Calculated properties

| formula | symmetry | case | method | remark | result |
|---|---|---|---|---|---|
| H-decorated V_O near the interface between Al₂O₃ and GaN(0001) | - | 1.1 Å from the Ga-face GaN (0001) interface (interface 1) into the amorphous Al₂O₃ | r²SCAN | one site in one model; a metastable level in HSE06; the passivant doesn't stay bonded at the defect; includes a wider rearrangement of the stack; the same calculation in HSE06 missed its lab check | Et − Ev (+3/+2), GaN 1.69 eV |
| tetragonal hafnium oxide | - | vanadium substitutional on Hf | HSE | a charge may not be stable; this method missed its lab check on levels | luminescence band width at 300 K for capture of an electron by the defect with charge 0 0.84 eV |
| In₂O₃ in the amorphous phase | - | O atom (neighbours In at 2.07 Å (which has 5 O), In at 2.19 Å (5 O), In at 2.24 Å (5 O), In at 2.46 Å (6 O); 2.88 Å from the defect) at an O vacancy holding one H (charge +1; as H on metal; the missing O was bonded to 4 In; nearest metals In at 2.2 Å, In at 2.3 Å, In at 2.3 Å, In at 2.6 Å and In at 3.9 Å) | LAK ΔSCF on r²SCAN geometries | not checked against measurements; a learned potential made the glass; without the cell's charged background, about 0.2 eV higher per unit of positive charge | O 1s core-level shift (CLS) from the mean O binding energy in the pristine film 0.33 eV |
| ScAl | No. 221 | Cu diffusing by the vacancy mechanism, replacing aluminum, with an aluminum-site vacancy as its partner | r²SCAN | - | Bader charge on Cu at the saddle point -2.04 e; μ(Cu) at the transition state 0 μ_B; defect relaxation volume in the saddle-point configuration 7.6 Å³; shortest Cu-Al interatomic distance at the saddle point 2.38 Å; shortest Cu-Sc interatomic distance at the saddle point 2.82 Å |
| elementary step SiH₃CH₃* → SiH₂CH₃* + H* on NiSi₂(111) (Si termination) with PF₃ pre-adsorbed at 1.7 per nm² | - | 1.15 nm² surface supercell | rev-vdW-DF2 | - | Si–H distance in the transition state, breaking bond 1.91 Å; abs(ν_imag) at the TS, rigid slab 453 1/cm; q_Bader(ads) at the TS -0.30 e; zero-point energy contribution to the forward activation barrier -0.08 eV |
| organosilicate glass (SiCOH) with one methyl group to each Si (modelled as Si22C22O33H66) | - | reaction Si-O + H2S → Si-SH + H-O of one molecule with one Si-O bond, at one 1.63 Å bond picked as typical, with the attacked Si bonded to 3 O and 1 C, and the leaving O to 2 Si at an angle of 133° to the bond, in the product | r²SCAN+rVV10 | the glass is a bond-switching model | Si–O distance for the scissile bond (attacked to departing atom) 3.29 Å; Si···S separation of the attacked centre and the guest molecule's S 2.14 Å; separation of the migrating hydrogen from the molecule-derived sulfur 2.39 Å; leaving O–transferred H separation 0.97 Å |
| β-Ga2O3 | C2/m | C on O's site next to Li on Ga's site, charge +2, on the O site with 3 Ga at 1.84 to 1.94 Å, the O site with 4 Ga at 1.87 to 2.07 Å and the Ga site with 6 O at 1.94 to 2.08 Å, atom: C with 2 O at 1.29 to 1.30 Å, 1 Ga at 2.12 Å and 1 Li at 2.39 Å, part of the defect | HSE06 ΔSCF on r²SCAN geometries | such values missed their lab check | C 1s core-level binding energy shift relative to interstitial C in charge state +4 -3.30 eV |
| gaseous NbCl5(OMe2) | - | name: pentachloro(dimethyl ether)niobium | binary-encounter-Bethe (BEB) theory on Hartree-Fock orbitals with an ωB97M-V threshold | not checked against measurements | Maxwellian-averaged ionization rate coefficient at an electron temperature of 2 eV 3.3e-16 m³/s; Maxwellian-averaged ionization rate coefficient at an electron temperature of 3 eV 3.5e-15 m³/s; Maxwellian-averaged ionization rate coefficient at an electron temperature of 5 eV 2.8e-14 m³/s; Maxwellian-averaged ionization rate coefficient at an electron temperature of 10 eV 1.6e-13 m³/s |